We ran HISS on N on C's site with added H near the interface of nitrided SiO2 on the polar faces of 4H-SiC (1.4 Å into the 4H-SiC from interface 1, the Si face, (0001), of 4H-SiC against nitrided SiO2) (remark: one site in one model; its depth differs with its charge; the same calculation in HSE06 missed its lab check) and found that its +2/0 trap level above the valence band edge of 4H-SiC is 2.41 eV.

When a Si vacancy near the Al2O3/4H-SiC(0001) interface (5.9 Å into the 4H-SiC from interface 1, the Si face, (0001), of 4H-SiC against Al2O3, at a site bonded to 4 C) is calculated with HSE06 hybrid DFT (remark: one site in one model; this method missed its lab check), the -1/-2 trap level above the valence band edge of 4H-SiC is 2.42 eV, the EC − ε(-1/-2) of 4H-SiC is 0.72 eV, the thermodynamic charge-state transition energy (-1/-2) measured from the valence band top of amorphous Al2O3 is 3.91 eV, the trap depth below the conduction band of amorphous Al2O3, -1/-2 transition is 1.53 eV, the -2/-3 trap level above the valence band edge of 4H-SiC is 2.70 eV and the EC − ε(-2/-3) of 4H-SiC is 0.43 eV.